Calculated properties

* orthorhombic Ca₂O₃Sc in Immm: r2SCAN meta-GGA magnetization M 0.00 μB per atom
* monoclinic CsGaORb₂S₂ in P2₁/c: r2SCAN meta-GGA magnetization M 0.00 μB per atom
* GaAl2Sb3 in Cc: r2SCAN+rVV10 magnetization M 0.00 μB per atom
* cubic AlCu₆Zn in Fm-3m: r2SCAN meta-GGA magnetization M 0.00 μB per atom
* orthorhombic SrPbO3 in Pnma: HSE06 hybrid DFT magnetization M 0.00 μB per atom
* tetragonal O₆Sr₂TiV in I4/mmm: r2SCAN+U magnetization M 0.00 μB per atom
* hexagonal Ga₃Lu in P6₃/mmc: r2SCAN meta-GGA magnetization M 0.00 μB per atom
* tetragonal SbScZr in I4/mmm: r2SCAN+rVV10 magnetization M 0.00 μB per atom
* trigonal O₆V₂W in P321: r2SCAN+U magnetization M 0.44 μB per atom
* monoclinic CF₇N in Pc: r2SCAN+rVV10 magnetization M 0.00 μB per atom
* Ca2Zr7O16 in R-3: r2SCAN meta-GGA magnetization M 0.00 μB per atom
* orthorhombic MoNiO₄ in Cmcm: r2SCAN+U magnetization M 0.00 μB per atom
* trigonal S₅Sc₆Se in P-3m1: r2SCAN meta-GGA magnetization M 0.00 μB per atom
* rhombohedral BaNi₄O₈ in R-3m: r2SCAN+U magnetization M 0.00 μB per atom
* orthorhombic MoSi₂ in Cccm: r2SCAN meta-GGA magnetization M 0.00 μB per atom
* orthorhombic CrTaW in Imma: DFT (PBEsol) magnetization M 0.00 μB per atom
* Zn2AsP in Pca21: r2SCAN meta-GGA magnetization M 0.00 μB per atom
* MgCo2O4 in Pnma: r2SCAN meta-GGA magnetization M 0.00 μB per atom
* orthorhombic BeSi₂Y in Cmcm: r2SCAN+rVV10 magnetization M 0.00 μB per atom
* monoclinic As₃GeMoNb in Cm: r2SCAN meta-GGA magnetization M 0.00 μB per atom
* FeBeGe in I4mm: DFT (PBEsol) magnetization M 0.00 μB per atom
* rhombohedral Ga₃N₃OZn in R3m: r2SCAN meta-GGA magnetization M 0.00 μB per atom
* orthorhombic AlNiSi in Ima2: r2SCAN meta-GGA magnetization M 0.00 μB per atom
* orthorhombic CaH₃Li in Pnma: r2SCAN meta-GGA magnetization M 0.00 μB per atom
* cubic SbSc in F-43m: HSE06+D3 magnetization M 0.00 μB per atom
* tetragonal N₃Ti₄ in I4/mmm: r2SCAN meta-GGA magnetization M 0.00 μB per atom
* tetragonal Al₂AuCuTe₄ in I-42m: r2SCAN meta-GGA magnetization M 0.00 μB per atom
* orthorhombic Br₄CaZn in Pnma: r2SCAN+rVV10 magnetization M 0.00 μB per atom
* Al4GeO8 in P42/nnm: r2SCAN meta-GGA magnetization M 0.00 μB per atom
* cubic CoLiMnSb in F-43m: r2SCAN meta-GGA magnetization M 1.00 μB per atom
* monoclinic NdScTe₆ in C2/m: r2SCAN+rVV10 (remark: 4f moments left out) magnetization M 0.00 μB per atom
* monoclinic S₂Sc₄Se₃ in C2/m: r2SCAN+rVV10 magnetization M 0.00 μB per atom